Simulation summary

[one-shot HSE06 on r2SCAN+rVV10 orbitals and geometries] a free-standing (110) film of 2 cation layers cut from tetragonal (P42/nmc) ZrO2, indexed on a 3.6 × 3.6 × 5.2 Å cell, with 2 × (O replaced by 2 F) on each face per 26 Å² cell (remark: not checked against measurements; the film left that phase as it relaxed, and what it became depends on the search; the k-mesh can miss a band edge): ionisation potential averaged over the two faces = 8.67 eV, Eea averaged over the two sides = 2.76 eV, computed energy band gap (counting any surface states) = 5.91 eV